First-principles data

[optB88-vdW//rev-vdW-DF2] reaction Mo((CH3)3CN)2Cl2(g) + 5 HCOOH(g) → Mo(s) + 2 CH3CN(g) + 9 HCHO(g) + 2 HCl(g) + H2O(g) (remark: this method missed its lab check, putting depositions too far uphill): reaction energy (electronic) = 12.46 eV, reaction Gibbs energy at 200 °C with all gaseous species at partial pressures of 1 bar = 5.37 eV, reaction Gibbs energy at 300 °C with all gaseous species at partial pressures of 1 bar = 4.13 eV, reaction Gibbs energy at 400 °C with all gaseous species at partial pressures of 1 bar = 2.89 eV
[rev-vdW-DF2] the reaction 3 Mo(C6H6)2(g) + 1/2 Si2H6(g) → Mo3Si(s) + 6 C6H6(g) + 3/2 H2(g) (remark: this method missed its lab check, putting depositions too far uphill): reaction energy (electronic) = -5.99 eV, reaction Gibbs energy at 200 °C with all gaseous species at partial pressures of 1 bar = -8.78 eV, reaction Gibbs energy at 300 °C with all gaseous species at partial pressures of 1 bar = -9.35 eV, reaction Gibbs energy at 400 °C with all gaseous species at partial pressures of 1 bar = -9.92 eV
[rev-vdW-DF2] reaction 2 TiSi2(s) + TiF4(g) → 3 TiSi(s) + SiF4(g) (remark: this method missed its lab check, putting depositions too far uphill): reaction energy (electronic) = -0.56 eV, reaction Gibbs energy at 200 °C with all gaseous species at partial pressures of 1 bar = -0.35 eV, reaction Gibbs energy at 300 °C with all gaseous species at partial pressures of 1 bar = -0.31 eV, reaction Gibbs energy at 400 °C with all gaseous species at partial pressures of 1 bar = -0.28 eV
[r2SCAN+rVV10//rev-vdW-DF2] reaction 17/4 NbSi2(s) + Nb(N(CH3)2)5(g) → 5/4 Si3N4(s) + 21/4 NbC(s) + 19/4 SiC(s) + 15 H2(g) (remark: this method missed its lab check, putting depositions too far uphill): reaction energy (electronic) = -8.09 eV, reaction Gibbs energy at 200 °C with all gaseous species at partial pressures of 1 bar = -18.60 eV, reaction Gibbs energy at 300 °C with all gaseous species at partial pressures of 1 bar = -20.10 eV, reaction Gibbs energy at 400 °C with all gaseous species at partial pressures of 1 bar = -21.64 eV
[optB88-vdW//rev-vdW-DF2] reaction Ni(CO)4(g) + SiH3CH3(g) → NiSi(s) + 4 CO(g) + H2(g) + CH4(g) (remark: this method missed its lab check, putting depositions too far uphill): reaction energy (electronic) = 1.48 eV, reaction Gibbs energy at 200 °C with all gaseous species at partial pressures of 1 bar = -1.09 eV, reaction Gibbs energy at 300 °C with all gaseous species at partial pressures of 1 bar = -1.59 eV, reaction Gibbs energy at 400 °C with all gaseous species at partial pressures of 1 bar = -2.08 eV
[r2SCAN+rVV10//rev-vdW-DF2] reaction Ru(cod)(CO)3(g) + 22 O3(g) → Ru(s) + 8 CO2(g) + 3 CO(g) + 22 O2(g) + 6 H2O(g), cod: 1,5-cyclooctadiene (remark: this method missed its lab check, putting depositions too far uphill): reaction energy (electronic) = -82.20 eV, reaction Gibbs energy at 200 °C with all gaseous species at partial pressures of 1 bar = -93.31 eV, reaction Gibbs energy at 300 °C with all gaseous species at partial pressures of 1 bar = -95.65 eV, reaction Gibbs energy at 400 °C with all gaseous species at partial pressures of 1 bar = -97.95 eV
[RPBE//rev-vdW-DF2] reaction Rh(acac)(CO)2(g) + 5/2 H2(g) → Rh(s) + 4 CO(g) + 3 CH4(g), acac: acetylacetonate (remark: this method missed its lab check, putting depositions too far uphill): reaction energy (electronic) = 0.47 eV, reaction Gibbs energy at 200 °C with all gaseous species at partial pressures of 1 bar = -2.14 eV, reaction Gibbs energy at 300 °C with all gaseous species at partial pressures of 1 bar = -2.69 eV, reaction Gibbs energy at 400 °C with all gaseous species at partial pressures of 1 bar = -3.22 eV
[r2SCAN+rVV10//rev-vdW-DF2] reaction TiCpCl3(g) + 4 Al(CH3)3(g) → Al3Ti(s) + AlCl3(g) + 17/5 CpH(g) + 103/10 H2(g) (remark: this method missed its lab check, putting depositions too far uphill): reaction energy (electronic) = 7.82 eV, reaction Gibbs energy at 200 °C with all gaseous species at partial pressures of 1 bar = 2.10 eV, reaction Gibbs energy at 300 °C with all gaseous species at partial pressures of 1 bar = 1.24 eV, reaction Gibbs energy at 400 °C with all gaseous species at partial pressures of 1 bar = 0.38 eV